Calculated properties

| crystal | symmetry | case | method | result |
|---|---|---|---|---|
| Al4As2O9 | Pbam | holes | r2SCAN + SOC | Seebeck coefficient at 600 K (doping 1e+18 per cm³) 806 μV/K; Seebeck coefficient at 600 K (doping 1e+19 per cm³) 607 μV/K; Seebeck coefficient at 600 K (doping 1e+20 per cm³) 409 μV/K; Seebeck coefficient at 600 K (doping 1e+21 per cm³) 212 μV/K |
| Bi2Se3 | P-3m1, no. 164 | absolute temperature 300 K | r2SCAN+rVV10 | lattice thermal conductivity within one 100 nm grain (a) 2.0 W/(m K); lattice thermal conductivity within one 100 nm grain (b) 2.0 W/(m K); lattice thermal conductivity within one 100 nm grain (c) 0.37 W/(m K) |
| BaYFe4O7 | C2 | - | r2SCAN+U | energy of formation -2.23 eV per atom |
| GdS2 | P21/c, no. 14 | absolute temperature 600 K | r2SCAN meta-GGA | lattice thermal conductivity (a) 1.4 W/(m K); lattice thermal conductivity (b) 1.5 W/(m K); lattice thermal conductivity (c) 1.5 W/(m K) |